DFT results

Within r2SCAN, from the optical spectrum, Th3Si2 [P4/mbm] is found to have an intraband plasma frequency of 3.27 eV. Within hybrid DFT (HSE06), MgZn(SeO₃)₂ [P2₁/c, monoclinic] is found to have a computed band gap of 5.25 eV. Within DFT (r2SCAN), InGaS2 [P-1] is found to have a high-frequency relative permittivity of 7.52. Within DFT (r2SCAN), bismuth orthoborate (BiBO₃) [R3m, rhombohedral] is found to have a formation energy per atom of -1.94 eV per atom. Within anisotropic Eliashberg theory in PBEsol, Lu2RuZn [Fm-3m] is found to have a superconducting transition temperature from anisotropic Eliashberg theory of 0.0 K. anti-Ruddlesden-Popper Sr₄Sb₂O [I4/mmm, tetragonal] was studied in G0W0 with spin-orbit coupling, where its computed band gap equals 1.91 eV. BaBeTiO₄ [P3, trigonal] was studied in r2SCAN+rVV10, where its formation energy per atom equals -3.21 eV per atom. calcium bromide iodide (CaIBr) [Pnma, orthorhombic] (temperature: 300) was studied in Boltzmann equation in PET-MAD, on a structure that the potential relaxed and DFT didn't, where its average lattice thermal conductivity at 300 K from the Boltzmann transport equation with a machine-learned potential equals 1.00 W m⁻¹ K⁻¹, its largest eigenvalue of the κ_l tensor at 300 K (MLIP + BTE) equals 1.65 W m⁻¹ K⁻¹, its min. principal κ_L (300 K, BTE, MLIP) equals 0.54 W m⁻¹ K⁻¹, its lattice thermal conductivity anisotropy ratio κ_max/κ_min at 300 K (BTE, machine-learned potential) equals 3.06, its isotopically pure mean κ_L at 300 K (MLIP, BTE) equals 1.00 W m⁻¹ K⁻¹ and its MLIP-BTE average phonon linewidth normalized by frequency at 300 K equals 3.0 %. BaBeCl₄ [I4₁/a, tetragonal] was studied in r2SCAN+rVV10, where its average volume per atom equals 25.1 Å^3/atom. Within r2SCAN+rVV10, Hf4Al3 [P6/mmm] is found to have a majority-minus-minority spin polarisation of the current of 0.0 %, a root mean square Fermi velocity of 5.24 10⁵ m/s, a smallest principal plasma frequency of 2.71 eV, a ρ × λ of 22.1 10⁻¹⁶ Ω m², a resistivity × electron MFP, best axis of 12.3 10⁻¹⁶ Ω m² and a ρλ along the worst axis of 36.8 10⁻¹⁶ Ω m². Within isotropic Eliashberg theory in PBEsol, CrB-type calcium monosilicide [Cmcm, orthorhombic] is found to have a superconducting critical temperature T_c from the isotropic Eliashberg equations of 0.0 K. Bi₂ScGaO₆ [R3, rhombohedral] was studied in hybrid DFT (HSE06) (remark: without LO-TO splitting), where its ω_max(Γ) equals 697 cm^-1.